Calculated properties

[CHGNet 0.3.0 (machine-learned potential)] La2CoSnO6 (Fm-3m): lowest q = 0 optical phonon frequency ν_opt (minus sign if imaginary) = -271.8 1/cm
[r²SCAN] cubic CaZrO3 (Pm-3m): lowest q = 0 optical phonon frequency ν_opt (minus sign if imaginary) = -175.8 1/cm
[PBE] fluorite-type CoSi2 (Fm-3m): lowest q = 0 optical phonon frequency ν_opt (minus sign if imaginary) = 324.9 1/cm
[PET-MAD-S 1.6 (machine-learned potential)] RbPb2PBr2 (P-6m2), (0001) plane strained biaxially by +2%: lowest q = 0 optical phonon frequency ν_opt (minus sign if imaginary) = 25.62 1/cm
[PBE] Li2SrTa2O7 (I4/mmm), (001) plane strained biaxially by +2.4%: lowest q = 0 optical phonon frequency ν_opt (minus sign if imaginary) = -105.0 1/cm
[LDA] HfSiO4 (I-4m2), (001) plane strained biaxially by -0.75%: lowest q = 0 optical phonon frequency ν_opt (minus sign if imaginary) = 188.6 1/cm, average electronic part of the relative permittivity = 3.894, long-wavelength refractive index n∞ averaged over polarisation directions = 1.973, extraordinary minus ordinary refractive index = 0.043 [lab value: unstrained HfSiO4 (phase not stated): electronic permittivity = 3.8]
[PET-OMat-S (machine-learned potential)] In4P3As (Cm): lowest q = 0 optical phonon frequency ν_opt (minus sign if imaginary) = 47.12 1/cm
[PBEsol] GeSe2 (I-42d), uniaxial ε_[001] = +4.5%, ε⊥ = 0: lowest q = 0 optical phonon frequency ν_opt (minus sign if imaginary) = 37.43 1/cm
[PBEsol] AlZrCN (P4/mmm): lowest q = 0 optical phonon frequency ν_opt (minus sign if imaginary) = 95.86 1/cm
[PBEsol] SnIn (C2/m), in the unit cell of AgIn: lowest q = 0 optical phonon frequency ν_opt (minus sign if imaginary) = 79.11 1/cm
[PET-OMat-S (machine-learned potential)] TaNbC2 (P4/mmm), +1.5% uniaxial strain along [110]: lowest q = 0 optical phonon frequency ν_opt (minus sign if imaginary) = 157.5 1/cm
[PBEsol] CdHgSSe (R3m), -0.5% uniaxial strain along [0001]: lowest q = 0 optical phonon frequency ν_opt (minus sign if imaginary) = 28.04 1/cm
[GFN1-xTB (tight binding)] ZrPtS2Se2, 2D sheet (remark: doubtful: this method may have relaxed the cell to another structure than the given one): lowest q = 0 optical phonon frequency ν_opt (minus sign if imaginary) = 54.32 1/cm
[PET-OMat-S (machine-learned potential)] ScGa3C3 (P63/mmc): lowest q = 0 optical phonon frequency ν_opt (minus sign if imaginary) = 71.05 1/cm
[bond-order (force field)] wurtzite CdSe (P63mc), (0001) plane strained biaxially by -1.2%: lowest q = 0 optical phonon frequency ν_opt (minus sign if imaginary) = 55.56 1/cm
[LDA] Ta2NbN3 (R32), (10-10) plane strained biaxially by +1.6%: lowest q = 0 optical phonon frequency ν_opt (minus sign if imaginary) = 215.2 1/cm
[PBEsol] Ga2Ru (P4/mmm): lowest q = 0 optical phonon frequency ν_opt (minus sign if imaginary) = 126.5 1/cm
[PET-OMAD-S (machine-learned potential)] SnGeSi8 (R3m): lowest q = 0 optical phonon frequency ν_opt (minus sign if imaginary) = 43.91 1/cm
[MACE-MPA-0 (machine-learned potential)] PbSi5N8 (R-3m): lowest q = 0 optical phonon frequency ν_opt (minus sign if imaginary) = 134.1 1/cm
[MACE-MPA-0 (machine-learned potential)] Ta2AuMg (Pmmm): lowest q = 0 optical phonon frequency ν_opt (minus sign if imaginary) = 44.58 1/cm
[PBEsol] Li6NBr3 (Fm-3m), at 16 GPa: lowest q = 0 optical phonon frequency ν_opt (minus sign if imaginary) = -244.2 1/cm
[LDA] vacancy-ordered double perovskite Cs2SnCl6 (Fm-3m): lowest q = 0 optical phonon frequency ν_opt (minus sign if imaginary) = 63.36 1/cm
[PBE] YSc (P-6m2), -1.2% biaxial strain in the (0001) plane: lowest q = 0 optical phonon frequency ν_opt (minus sign if imaginary) = 108.5 1/cm
[PBE] In2AlAs3 (P3m1): lowest q = 0 optical phonon frequency ν_opt (minus sign if imaginary) = 29.37 1/cm